Crystal	Symmetry	Method	Phonon-limited basal-plane resistivity at 300 K [uOhm cm]	ρc (phonon-limited, 300 K) [uOhm cm]	Electron-phonon mass enhancement parameter λ	Electron mean free path at 300 K [nm]
tetragonal NbRhPtPd	I-4m2	r2SCAN	21.26	19.54	0.474	6.838